DFT results

At the r²SCAN+rVV10 level, the reaction Hf-O + HBr → Hf-Br + H-O of one molecule with one Hf-O bond in amorphous HfO2 (at one 2.26 Å bond picked as typical, with the attacked Hf bonded to 7 O, and the leaving O to 4 Hf at angles of 103°, 114° and 137° to the bond, before the molecule comes) (remark: a learned potential made the glass) shows a Bader charge of the attacked Hf of 2.65 e and a Bader charge of the leaving O of -1.36 e.